* ordered Cd0.5Zn0.5S (space group Pmc21): r2SCAN root mean square displacement (RMSD) of S along the crystallographic a axis at 298 K 0.103 angstrom, S rms displacement from equilibrium along b, ⟨u_b²⟩^(1/2), at 298 K 0.102 angstrom, r.m.s. amplitude of thermal vibration of S along the c-axis at T = 298 K 0.102 angstrom
* AgTi2 (space group I4/mmm): r2SCAN r.m.s. amplitude of thermal vibration of Ti along the c-axis at T = 298 K 0.077 angstrom, root-mean-square displacement of titanium perpendicular to the c axis at 298 K 0.072 angstrom, r.m.s. amplitude of thermal vibration of Ag along the c-axis at T = 298 K 0.099 angstrom, root-mean-square displacement of silver perpendicular to the c axis at 298 K 0.084 angstrom
* ZrFeP (space group Pnma): r2SCAN root mean square displacement (RMSD) of P along the crystallographic a axis at 298 K 0.063 angstrom, P rms displacement from equilibrium along b, ⟨u_b²⟩^(1/2), at 298 K 0.061 angstrom, r.m.s. amplitude of thermal vibration of P along the c-axis at T = 298 K 0.073 angstrom
* Zn2SnS4 (space group I-42m): r2SCAN r.m.s. amplitude of thermal vibration of Zn along the c-axis at T = 298 K 0.112 angstrom, root-mean-square displacement of zinc perpendicular to the c axis at 298 K 0.108 angstrom, r.m.s. amplitude of thermal vibration of Sn along the c-axis at T = 298 K 0.086 angstrom, root-mean-square displacement of tin perpendicular to the c axis at 298 K 0.102 angstrom, r.m.s. amplitude of thermal vibration of S along the c-axis at T = 298 K 0.103 angstrom, root-mean-square displacement of sulfur perpendicular to the c axis at 298 K 0.101 angstrom
* CuErS2 (space group Pnma): r2SCAN root mean square displacement (RMSD) of S along the crystallographic a axis at 298 K 0.092 angstrom, S rms displacement from equilibrium along b, ⟨u_b²⟩^(1/2), at 298 K 0.088 angstrom, r.m.s. amplitude of thermal vibration of S along the c-axis at T = 298 K 0.092 angstrom
* In2MgO6V (space group P1): r²SCAN+U root mean square displacement (RMSD) of V along the crystallographic a axis at 298 K 0.062 angstrom, V rms displacement from equilibrium along b, ⟨u_b²⟩^(1/2), at 298 K 0.060 angstrom, r.m.s. amplitude of thermal vibration of V along the c-axis at T = 298 K 0.064 angstrom, root mean square displacement (RMSD) of O along the crystallographic a axis at 298 K 0.071 angstrom, O rms displacement from equilibrium along b, ⟨u_b²⟩^(1/2), at 298 K 0.073 angstrom, r.m.s. amplitude of thermal vibration of O along the c-axis at T = 298 K 0.077 angstrom
* Ca2F2Mg5O22Si8 (space group C2/m): r2SCAN root mean square displacement (RMSD) of Si along the crystallographic a axis at 298 K 0.064 angstrom, Si rms displacement from equilibrium along b, ⟨u_b²⟩^(1/2), at 298 K 0.064 angstrom, r.m.s. amplitude of thermal vibration of Si along the c-axis at T = 298 K 0.060 angstrom, root mean square displacement (RMSD) of O along the crystallographic a axis at 298 K 0.077 angstrom, O rms displacement from equilibrium along b, ⟨u_b²⟩^(1/2), at 298 K 0.081 angstrom, r.m.s. amplitude of thermal vibration of O along the c-axis at T = 298 K 0.079 angstrom
* NiO6SrTe (space group P312): r²SCAN+U r.m.s. amplitude of thermal vibration of Sr along the c-axis at T = 298 K 0.073 angstrom, root-mean-square displacement of strontium perpendicular to the c axis at 298 K 0.090 angstrom, r.m.s. amplitude of thermal vibration of Ni along the c-axis at T = 298 K 0.074 angstrom, root-mean-square displacement of nickel perpendicular to the c axis at 298 K 0.058 angstrom, r.m.s. amplitude of thermal vibration of Te along the c-axis at T = 298 K 0.072 angstrom, root-mean-square displacement of tellurium perpendicular to the c axis at 298 K 0.057 angstrom
* GaOPSr (space group P63mc): r2SCAN r.m.s. amplitude of thermal vibration of O along the c-axis at T = 298 K 0.086 angstrom, root-mean-square displacement of oxygen perpendicular to the c axis at 298 K 0.097 angstrom
* open-framework Si (Si24) (space group Cmcm): r2SCAN root mean square displacement (RMSD) of Si along the crystallographic a axis at 298 K 0.082 angstrom, Si rms displacement from equilibrium along b, ⟨u_b²⟩^(1/2), at 298 K 0.081 angstrom, r.m.s. amplitude of thermal vibration of Si along the c-axis at T = 298 K 0.078 angstrom
* Nd2NiMnO6 (space group P21/c): r²SCAN+U root mean square displacement (RMSD) of Mn along the crystallographic a axis at 298 K 0.054 angstrom, Mn rms displacement from equilibrium along b, ⟨u_b²⟩^(1/2), at 298 K 0.055 angstrom, r.m.s. amplitude of thermal vibration of Mn along the c-axis at T = 298 K 0.053 angstrom, root mean square displacement (RMSD) of O along the crystallographic a axis at 298 K 0.075 angstrom, O rms displacement from equilibrium along b, ⟨u_b²⟩^(1/2), at 298 K 0.078 angstrom, r.m.s. amplitude of thermal vibration of O along the c-axis at T = 298 K 0.075 angstrom
* F4Mn (space group P21/c): r²SCAN+U+rVV10 root mean square displacement (RMSD) of Mn along the crystallographic a axis at 298 K 0.113 angstrom, Mn rms displacement from equilibrium along b, ⟨u_b²⟩^(1/2), at 298 K 0.096 angstrom, r.m.s. amplitude of thermal vibration of Mn along the c-axis at T = 298 K 0.085 angstrom, root mean square displacement (RMSD) of F along the crystallographic a axis at 298 K 0.139 angstrom, F rms displacement from equilibrium along b, ⟨u_b²⟩^(1/2), at 298 K 0.126 angstrom, r.m.s. amplitude of thermal vibration of F along the c-axis at T = 298 K 0.118 angstrom
* F2O9Pb2Ti4 (space group C2/m): r2SCAN root mean square displacement (RMSD) of Pb along the crystallographic a axis at 298 K 0.103 angstrom, Pb rms displacement from equilibrium along b, ⟨u_b²⟩^(1/2), at 298 K 0.112 angstrom, r.m.s. amplitude of thermal vibration of Pb along the c-axis at T = 298 K 0.109 angstrom, root mean square displacement (RMSD) of Ti along the crystallographic a axis at 298 K 0.070 angstrom, Ti rms displacement from equilibrium along b, ⟨u_b²⟩^(1/2), at 298 K 0.066 angstrom, r.m.s. amplitude of thermal vibration of Ti along the c-axis at T = 298 K 0.073 angstrom
* Cu2SiSeS2 (space group Imm2): r2SCAN root mean square displacement (RMSD) of Se along the crystallographic a axis at 298 K 0.084 angstrom, Se rms displacement from equilibrium along b, ⟨u_b²⟩^(1/2), at 298 K 0.095 angstrom, r.m.s. amplitude of thermal vibration of Se along the c-axis at T = 298 K 0.082 angstrom, root mean square displacement (RMSD) of S along the crystallographic a axis at 298 K 0.097 angstrom, S rms displacement from equilibrium along b, ⟨u_b²⟩^(1/2), at 298 K 0.087 angstrom, r.m.s. amplitude of thermal vibration of S along the c-axis at T = 298 K 0.094 angstrom
* MnIn4SnS8 (space group R3m): r2SCAN r.m.s. amplitude of thermal vibration of Mn along the c-axis at T = 298 K 0.102 angstrom, root-mean-square displacement of manganese perpendicular to the c axis at 298 K 0.118 angstrom, r.m.s. amplitude of thermal vibration of In along the c-axis at T = 298 K 0.124 angstrom, root-mean-square displacement of indium perpendicular to the c axis at 298 K 0.105 angstrom, r.m.s. amplitude of thermal vibration of Sn along the c-axis at T = 298 K 0.111 angstrom, root-mean-square displacement of tin perpendicular to the c axis at 298 K 0.099 angstrom
* NdO12P4Rb (space group C2/c): r2SCAN root mean square displacement (RMSD) of Rb along the crystallographic a axis at 298 K 0.225 angstrom, Rb rms displacement from equilibrium along b, ⟨u_b²⟩^(1/2), at 298 K 0.123 angstrom, r.m.s. amplitude of thermal vibration of Rb along the c-axis at T = 298 K 0.131 angstrom, root mean square displacement (RMSD) of Nd along the crystallographic a axis at 298 K 0.075 angstrom, Nd rms displacement from equilibrium along b, ⟨u_b²⟩^(1/2), at 298 K 0.082 angstrom, r.m.s. amplitude of thermal vibration of Nd along the c-axis at T = 298 K 0.076 angstrom
* Al3CuSc2 (space group R-3m): r2SCAN r.m.s. amplitude of thermal vibration of Sc along the c-axis at T = 298 K 0.073 angstrom, root-mean-square displacement of scandium perpendicular to the c axis at 298 K 0.079 angstrom, r.m.s. amplitude of thermal vibration of Cu along the c-axis at T = 298 K 0.072 angstrom, root-mean-square displacement of copper perpendicular to the c axis at 298 K 0.097 angstrom, r.m.s. amplitude of thermal vibration of Al along the c-axis at T = 298 K 0.084 angstrom, root-mean-square displacement of aluminum perpendicular to the c axis at 298 K 0.073 angstrom
* GeIrS (space group P21/c): r2SCAN root mean square displacement (RMSD) of Ge along the crystallographic a axis at 298 K 0.062 angstrom, Ge rms displacement from equilibrium along b, ⟨u_b²⟩^(1/2), at 298 K 0.059 angstrom, r.m.s. amplitude of thermal vibration of Ge along the c-axis at T = 298 K 0.059 angstrom, root mean square displacement (RMSD) of Ir along the crystallographic a axis at 298 K 0.054 angstrom, Ir rms displacement from equilibrium along b, ⟨u_b²⟩^(1/2), at 298 K 0.051 angstrom, r.m.s. amplitude of thermal vibration of Ir along the c-axis at T = 298 K 0.053 angstrom
* C2TaTi (space group P4/mmm): r2SCAN r.m.s. amplitude of thermal vibration of Ti along the c-axis at T = 298 K 0.052 angstrom, root-mean-square displacement of titanium perpendicular to the c axis at 298 K 0.057 angstrom, r.m.s. amplitude of thermal vibration of Ta along the c-axis at T = 298 K 0.049 angstrom, root-mean-square displacement of tantalum perpendicular to the c axis at 298 K 0.050 angstrom, r.m.s. amplitude of thermal vibration of C along the c-axis at T = 298 K 0.056 angstrom, root-mean-square displacement of carbon perpendicular to the c axis at 298 K 0.059 angstrom
* CuO2Se2Sr2Zn (space group P3m1): r2SCAN r.m.s. amplitude of thermal vibration of Sr along the c-axis at T = 298 K 0.119 angstrom, root-mean-square displacement of strontium perpendicular to the c axis at 298 K 0.092 angstrom, r.m.s. amplitude of thermal vibration of Cu along the c-axis at T = 298 K 0.106 angstrom, root-mean-square displacement of copper perpendicular to the c axis at 298 K 0.118 angstrom, r.m.s. amplitude of thermal vibration of Zn along the c-axis at T = 298 K 0.103 angstrom, root-mean-square displacement of zinc perpendicular to the c axis at 298 K 0.110 angstrom
* BaTm2Se4 (space group Pnma): r²SCAN+rVV10 root mean square displacement (RMSD) of Ba along the crystallographic a axis at 298 K 0.097 angstrom, Ba rms displacement from equilibrium along b, ⟨u_b²⟩^(1/2), at 298 K 0.089 angstrom, r.m.s. amplitude of thermal vibration of Ba along the c-axis at T = 298 K 0.100 angstrom, root mean square displacement (RMSD) of Tm along the crystallographic a axis at 298 K 0.092 angstrom, Tm rms displacement from equilibrium along b, ⟨u_b²⟩^(1/2), at 298 K 0.084 angstrom, r.m.s. amplitude of thermal vibration of Tm along the c-axis at T = 298 K 0.088 angstrom
* Ac2BiIrO8 (space group P-1): r2SCAN root mean square displacement (RMSD) of Bi along the crystallographic a axis at 298 K 0.081 angstrom, Bi rms displacement from equilibrium along b, ⟨u_b²⟩^(1/2), at 298 K 0.074 angstrom, r.m.s. amplitude of thermal vibration of Bi along the c-axis at T = 298 K 0.058 angstrom, root mean square displacement (RMSD) of Ac along the crystallographic a axis at 298 K 0.088 angstrom, Ac rms displacement from equilibrium along b, ⟨u_b²⟩^(1/2), at 298 K 0.073 angstrom, r.m.s. amplitude of thermal vibration of Ac along the c-axis at T = 298 K 0.076 angstrom
* tetragonal AgI (space group P4/nmm): r²SCAN+rVV10 r.m.s. amplitude of thermal vibration of Ag along the c-axis at T = 298 K 0.223 angstrom, root-mean-square displacement of silver perpendicular to the c axis at 298 K 0.220 angstrom, r.m.s. amplitude of thermal vibration of I along the c-axis at T = 298 K 0.183 angstrom, root-mean-square displacement of iodine perpendicular to the c axis at 298 K 0.187 angstrom
* Rh3W (space group P63/mmc): r2SCAN r.m.s. amplitude of thermal vibration of W along the c-axis at T = 298 K 0.052 angstrom, root-mean-square displacement of tungsten perpendicular to the c axis at 298 K 0.052 angstrom, r.m.s. amplitude of thermal vibration of Rh along the c-axis at T = 298 K 0.055 angstrom, root-mean-square displacement of rhodium perpendicular to the c axis at 298 K 0.054 angstrom